- ordered YAgZr0.5Ti0.5S4 (C2/m, no. 12): HSE06 hybrid DFT avg. distance from Zr to its 6 NNs 2.569 Å, avg. distance from Ti to its 6 NNs 2.463 Å